Simulation summary

When a Zn–H defect pair (Zn_Al–H_i) in α-aluminium oxide (R-3c) (charge +1, spin 1/2, about C1 symmetry, nucleus: Zn with 4 O at 1.83 to 2.23 Å and 1 H at 2.03 Å, part of the defect, 2.59 Å from the atom with the most spin) is calculated with DD-PBE0 on HSE06 geometries (remark: the isotropic part lacks core polarization), the ⁶⁷Zn isotropic hyperfine interaction A_iso is -8.65 MHz and the axial hyperfine parameter b(⁶⁷Zn) (where A∥ = a + 2b) is 1.07 MHz.

When Zn on Ga's site next to a vacancy of Ga in wurtzite GaN (P63mc) (charge -1, spin 3/2, about C1 symmetry, nucleus: Zn with 4 N at 1.97 to 2.04 Å, part of the defect, 1.97 Å from the atom with the most spin) is calculated with PBEsol on HSE06 geometries (remark: the isotropic part lacks core polarization), the ⁶⁷Zn isotropic hyperfine interaction A_iso is -6.25 MHz and the axial hyperfine parameter b(⁶⁷Zn) (where A∥ = a + 2b) is -1.10 MHz.

We ran r2SCAN on HSE06 geometries on a Li–Zn defect pair (Li_Zn–Zn_Ga) in monoclinic indium gallium zinc oxide (P2/m) (Ga and Zn ordered in rows, charge +1, spin 3/2, about C1 symmetry, nucleus: Zn with 5 O at 1.94 to 2.20 Å, part of the defect, 5.18 Å from the atom with the most spin) (remark: the isotropic part lacks core polarization) and found that its ⁶⁷Zn isotropic hyperfine interaction A_iso is -10.0 MHz and its axial hyperfine parameter b(⁶⁷Zn) (where A∥ = a + 2b) is 0.96 MHz.

When Zn on Ge's site in rutile GeO2 (P42/mnm) (charge -1, spin 1/2, about D2h symmetry, nucleus: Zn with 6 O at 1.95 to 2.02 Å, part of the defect and with the most spin) is calculated with DD-PBE0 on HSE06 geometries (remark: the isotropic part lacks core polarization), the ⁶⁷Zn isotropic hyperfine interaction A_iso is -70.3 MHz and the axial hyperfine parameter b(⁶⁷Zn) (where A∥ = a + 2b) is -25.4 MHz.

We ran DD-PBE0 on HSE06 geometries on In on Ga's site next to Zn on Ga's site in beta-Ga2O3 (C2/m) (charge 0, spin 1/2, on the Ga site with 4 O at a mean 1.84 Å and the Ga site with 6 O at a mean 2.00 Å, about Cs symmetry, nucleus: Zn with 4 O at 1.88 to 2.02 Å, part of the defect, 2.02 Å from the atom with the most spin) (remark: the isotropic part lacks core polarization) and found that its ⁶⁷Zn isotropic hyperfine interaction A_iso is -19.2 MHz and its axial hyperfine parameter b(⁶⁷Zn) (where A∥ = a + 2b) is 3.11 MHz.

When a N–Na defect pair (N_O–Na_Zn) in wurtzite zinc(II) oxide (charge -1, spin 1/2, about C3v symmetry, nucleus: Zn with 1 N at 1.93 Å and 3 O at 1.98 to 2.01 Å, 1.93 Å from the atom with the most spin, mean of 3 alike) is calculated with PBEsol on HSE06 geometries (remark: the isotropic part lacks core polarization), the ⁶⁷Zn isotropic hyperfine interaction A_iso is -25.6 MHz and the axial hyperfine parameter b(⁶⁷Zn) (where A∥ = a + 2b) is -3.10 MHz.